Computed values

When Sc8AsP5S2 (Immm) is calculated with r2SCAN, the V/N is 18.7 Å³ per atom.
When a sheet of Bi5SbSe3Te6 (Cm) (2 layers) is calculated with rVV10, the calculated E$_g$ is 0.36 eV.
We ran HSE06+D3(BJ) on a neutral native sulfur interstitial (S$_{i}$) in TaMo$_3$SSe$_7$ (P3m1) (36-atom supercell) and found that its density of states N(E) averaged over approximately E$_F$ ± 0.4 eV is 0.212 states/eV per atom.
When Cr$_5$Mn (Cmmm) is calculated with revTPSS, the density of states N(E) averaged over approximately E$_F$ ± 0.4 eV is 1.050 states/eV per atom.
When the (100) surface of YScGa (P4/nmm) (8.5 Å film) is calculated with r2SCAN+D3(BJ)+SOC, the density of states N(E) averaged over approximately E$_F$ ± 0.2 eV is 1.137 states/eV per atom.
When Ta2Mo (P4/nmm) is calculated with r2SCAN-L (remark: doubtful: it includes the strain energy of another functional's geometry), the enthalpy of formation is -0.08 eV per atom.
We ran PBEsol on the (10-10) surface of Pt5Al (P-62m) (8.3 Å film) and found that its workfunction is 5.39 eV.
When Ca$_3$MgMo$_4$O$_{16}$ (C2) is calculated with TM (remark: doubtful: it includes the strain energy of another functional's geometry), the enthalpy of formation is -2.47 eV per atom.
When Ag$_2$Au$_6$Sn (Imm2) is calculated with PBEsol+D3(BJ), the density of states N(E) averaged over approximately E$_F$ ± 0.4 eV is 0.313 states/eV per atom.
Experimentally, bulk CsAuBr3 (I4/mmm) has a band gap of 1.6 eV. We ran r2SCAN on mixed-valence perovskite CsAuBr3(100) surface (film 11.5 angstroms in thickness) and found that its calculated E$_g$ is 1.08 eV.
When a neutral In-on-Al antisite in InAlPSb (P21/m) (32-atom cell, from the pure elements) is calculated with r2SCAN, the defect formation energy is 0.53 eV.
We ran HSE12 on the (100) face of NbW$_8$ (I4/mmm) (19.0 Å slab) and found that its workfunction is 4.36 eV.
When a zirconium-on-niobium substitution (ZrNb) in Ti$_2$NbSn (P4$_2$/mmc) (on 1 of 8 sublattice sites) is calculated with HSE06, the ΔE$_{sub}$ is -0.11 eV.
We ran r2SCAN on a neutral native nitrogen interstitial (N$_{i}$) in ordered Hf$_{1.5}$Zr$_{0.5}$N (P$\bar{3}$m1) (36-atom supercell) and found that its density of states N(E) averaged over approximately E$_F$ ± 0.4 eV is 0.508 states/eV per atom.
When La3Ga6SiGe5 (R3) is calculated with r2SCAN, the enthalpy of formation is -0.48 eV per atom.
We ran HSE12s on the (110) surface of AuPb3 (I-42m) (8.5 Å film) and found that its workfunction is 3.68 eV.
When the (0001) surface of NbNi3 (P63/mmc) (8.5 Å film) is calculated with PBEsol, the workfunction is 4.93 eV.
We ran PBEsol on neutral interstitial helium (He$_{i}$) in Cr$_2$Ta$_2$C$_3$ (P$\bar{1}$) (pure-element reservoirs, 35-atom supercell) (remark: doubtful: it relaxed to a cell whose proportions differ from the given one's by over 8%) and found that its defect formation energy is 3.58 eV.
When a neutral missing cadmium atom (VCd) (site 3 of 5) in Cd$_5$ZnSTe$_5$ (P3m1) (36-atom supercell) is calculated with GAM (remark: doubtful), the total magnetization of the cell is 0.359 μB and the largest atomic spin magnetic moment is 0.050 μB.
We ran r2SCAN+D3(BJ)-ATM on the (010) surface of Ba2RuO2Se2 (C2/m) (4.0 Å film) (remark: doubtful: it includes the strain energy of another functional's geometry) and found that its specific surface energy is 0.71 J/m2.
When a neutral missing molybdenum atom (VMo) in Ti$_2$MoAl (P4/mmm) (pure-element reservoirs, 32-atom supercell) is calculated with MACE-MPA-0 (machine-learned potential), the defect formation energy is 2.49 eV.
We ran HSE06 on Mg5Zn (P-6m2) and found that its density of states N(E) averaged over approximately E$_F$ ± 0.2 eV is 0.331 states/eV per atom.
When the (100) face of PrCuSb$_2$ (P4/nmm) (4.3 Å slab) is calculated with PBEsol+SOC, the density of states N(E) averaged over approximately E$_F$ ± 0.2 eV is 1.972 states/eV per atom, the largest atomic spin magnetic moment is 2.108 μB and the largest magnitude of the atomic orbital moment μ$_L$ is 1.516 μB.
We ran PBEsol on the (110) surface of HfSnS3Se (Imm2) (10.4 Å film) and found that its conduction band minimum below the vacuum level is 5.13 eV.